Simulation summary

Formula; Case; Method; Remark; Result
the reaction WF6* + SiCl3* → WF5* + SiCl3F* on Si-terminated tetragonal WSi2(112); -; RPBE//rev-vdW-DF2; this method puts whole depositions too far uphill; ΔEr (each adsorbed species calculated separately) 0.17 eV
fluorine transfer from adsorbed TaF3 to the N-terminated ε-TaN(10-11) surface to form adsorbed TaF2; -; rev-vdW-DF2; this method puts whole depositions too far uphill; ΔEr (each adsorbed species calculated separately) -0.48 eV
the reaction Rh(cyclo[CCH2CH2CHCHCH2CH2CH])* → Rh* + cyclo[CCH2CH2CHCHCH2CH2CH]* on Rh(211); -; optB88-vdW//rev-vdW-DF2; this method puts whole depositions too far uphill; ΔEr (each adsorbed species calculated separately) 0.28 eV
dissociation step *Al(CH3)F → *AlF + *CH3 on the (110) facet of RhAl terminated by both Al and Rh; -; r²SCAN+rVV10//rev-vdW-DF2; this method puts whole depositions too far uphill; ΔEr (each adsorbed species calculated separately) 0.07 eV
amorphous SiBCN containing 8 atomic percent hydrogen (modeled as Si28B24N54C8H10); reaction B-C + NH3 → B-NH2 + H-C of one molecule with one B-C bond, one representative bond, d(B–C) = 1.62 Å, attacked B bound to 2 N + 1 C, leaving C to 3 B + 1 Si, angles to the bond at C = 104°, 113°, 133°; PBE0-D3(BJ) on r²SCAN+rVV10 geometries; "the same calculation in r2SCAN+rVV10 missed its lab check on reaction energies; the glass is a bond-switching model; this glass's gap and easiest reactions may be those of defects"; energy of reaction from the separated gas molecule and glass, negative when energetically favored -0.58 eV
TiN(111) ending in a complete oxygen layer at the would-be nitrogen sites, with every third O atom bonded to H; reaction O-H* + MoOF4 → O-MoOF3* + HF, simulation cell cross-section 0.93 nm²; rev-vdW-DF2//r²SCAN+rVV10; not checked against measurements; "reaction energy from the separated reactants to the adsorbed products -0.97 eV; reaction energy from the separated reactants to the separated products -0.47 eV; product desorption energy 0.50 eV"
H/Ge(001)-(2×1), H-covered everywhere but the reaction site; "reaction GeH3* + H* → GeH2* + H2(g) (elimination from an adsorbed fragment; the group's H leaves with the other site's H) at neighbouring atoms of two dimers in one row (Ge-GeH3 and Ge-H), periodic surface cell, 2.56 nm²"; HSE06-D3(BJ)//r²SCAN+rVV10 with a CCSD(T) cluster correction; not checked against measurements; "ΔE to the non-interacting products (reaction energy) 1.00 eV; ΔE_rxn (adsorbed products, before desorption) 2.36 eV"
non-crystalline SiO2 with 4.1 surface OH per nm²; "reaction O-H* + O-AlMe2* → (O)2AlMe* + CH4 (later ligand exchange; following O-H* + AlMe3 → O-AlMe2* + CH4; the grafted Al is bonded to one O and one OH of the surface), periodic surface cell, 1.45 nm²"; HSE06-D3(BJ)//r²SCAN+rVV10; "not checked against measurements; one patch of a glass that a learned potential made"; "ΔE to the non-interacting products (reaction energy) -0.60 eV; ΔE_rxn (adsorbed products, before desorption) -0.97 eV; E_des of the gaseous product 0.37 eV"
borophosphosilicate glass with a 3:2:14 molar ratio of boron to phosphorus to silicon (model composition Si28B6P4O75); reaction B-O + NH3 → B-NH2 + H-O of one molecule with one B-O bond, one bond selected for low product energy, r = 1.36 Å, CN(attacked B) = 3 O, CN(leaving O) = 1 B + 1 Si, angle at the leaving atom 149°; r²SCAN on r²SCAN+rVV10 geometries; "the same calculation in r2SCAN+rVV10 missed its lab check on reaction energies; the glass is a bond-switching model; other bonds change too"; energy of reaction from the separated gas molecule and glass, negative when energetically favored -0.52 eV
reaction Ru(CH2CHCHCH2)(PhEt)* → Ru(CH2CHCHCH)(PhEt)* + H* on Ru(10-11); PhEt: ethylbenzene; RPBE//rev-vdW-DF2; this method puts whole depositions too far uphill; ΔEr (each adsorbed species calculated separately) -0.01 eV
dissociation of SiClI2* into SiI2* and Cl* on the Si-terminated TiSi(210) surface (lattice parameters b < c < a); -; optB88-vdW//rev-vdW-DF2; "not checked against measurements; a bond is so stretched that an adsorbate may be little more than its pieces"; ΔEr (each adsorbed species calculated separately) -0.20 eV
amorphous Si3N4 with 4.3 NH2 and 4.3 NH per 100 Å² of surface; reaction N-H* + SiMe2(tBu)(NMe2) → N-SiMe2(tBu)* + HNMe2 (SiMe2(tBu)(NMe2) = (tert-butyl)(dimethylamino)dimethylsilane), simulation cell cross-section 1.16 nm²; optB88-vdW//r²SCAN+rVV10; "not checked against measurements; its edge-sharing tetrahedra may be unusually reactive; one patch of a glass that a learned potential made; the slab has a lower form"; "reaction energy from the separated reactants to the adsorbed products -1.07 eV; reaction energy from the separated reactants to the separated products -0.63 eV; product desorption energy 0.43 eV"
dissociation of adsorbed SiH2Cl into SiH2* and Cl* on Si-terminated NiSi2(111); -; optB88-vdW//rev-vdW-DF2; not checked against measurements; ΔEr (each adsorbed species calculated separately) -0.03 eV
bare tetragonal SrTiO3(001), TiO2-ended; etch step HCl(g) → Cl (on 1 Ti) + H (on 1 O) (HCl splitting its H-Cl bond, starting over Ti and O), 1.21 nm² cell; rev-vdW-DF2//r²SCAN+rVV10; not checked against measurements; reaction energy relative to the separated reactants -1.65 eV
H-passivated Si0.5Ge0.5(001)-2×1, except at the reaction site, pseudomorphic to Si with −2.0% in-plane strain; "reaction Ge2H6(g) → GeH3* + GeH3* (dissociative adsorption; GeH3 goes to the Si atom and GeH3 to the Ge atom) at the two atoms of one dimer (bare Si and bare Ge), periodic surface cell, 2.36 nm²"; r²SCAN+rVV10; "not checked against measurements; one random arrangement of the alloy; other bonds change too; the product isn't quite the equation's"; reaction energy from separated reactants to product -0.98 eV
reaction Ru(acac)* → Ru(CH3C(O)CC(CH3)O)* + H* on Ru/Si-terminated CsCl-type RuSi(110); acac: acetylacetonate; rev-vdW-DF2; this method puts whole depositions too far uphill; ΔEr (each adsorbed species calculated separately) 0.10 eV
amorphous SiOCN containing 11 atomic percent hydrogen (modeled as Si40O40N18C10H14); reaction Si-N + H2O → Si-OH + H-N of one molecule with one Si-N bond, one site chosen for a low-lying product: 1.75 Å bond, attacked Si with 2 O and 2 N neighbors, leaving N with 3 Si neighbors, angles to the bond 125° and 126°; PBE0-D3(BJ) on r²SCAN+rVV10 geometries; "the same calculation in r2SCAN+rVV10 missed its lab check on reaction energies; the glass is a bond-switching model"; energy of reaction from the separated gas molecule and glass, negative when energetically favored -1.47 eV
the reaction SiCl2CH3* → CH3* + SiCl2* on Si-terminated NbSi2(10-12); -; r²SCAN+rVV10//rev-vdW-DF2; not checked against measurements; ΔEr (each adsorbed species calculated separately) -0.06 eV
reaction Al(N(CH3)2)(hfac)* → Al(hfac)* + N(CH3)2* on Al-terminated θ-CuAl2(001); hfac: hexafluoroacetylacetonate; r²SCAN+rVV10//rev-vdW-DF2; this method puts whole depositions too far uphill; ΔEr (each adsorbed species calculated separately) 0.77 eV
reaction Mo(N(CH3)2)(NH3)* → Mo(N(CH3)2)(NH2)* + H* on Mo/N-terminated β-Mo2N(001); -; optB88-vdW//rev-vdW-DF2; this method puts whole depositions too far uphill; ΔEr (each adsorbed species calculated separately) -1.05 eV
HCN_ad → CN_ad + H_ad on TiSi2(021) (C49 phase, Si termination, axes b > c > a); -; optB88-vdW//rev-vdW-DF2; not checked against measurements; ΔEr (each adsorbed species calculated separately) 0.42 eV
W (110), bare; reaction Hf(OtBu)4 → Hf(OtBu)3* + OtBu* (Hf(OtBu)4 = tetrakis(tert-butoxo)hafnium), simulation cell cross-section 1.48 nm²; RPBE//r²SCAN+rVV10; not checked against measurements; adsorbed-product state energy with respect to the isolated reactants (with annealing of the surface) 0.74 eV
the reaction SiHOCH(CH2N(CH3)2)(CH3)* → SiOCH(CH2N(CH3)2)(CH3)* + H* on Cu(111); -; rev-vdW-DF2; not checked against measurements; ΔEr (each adsorbed species calculated separately) 0.16 eV
SiHN(CH3)2* → N(CH3)2* + SiH* on Si-terminated IrSi(011) (lattice parameters b < a < c); -; optB88-vdW//rev-vdW-DF2; not checked against measurements; ΔEr (each adsorbed species calculated separately) 0.67 eV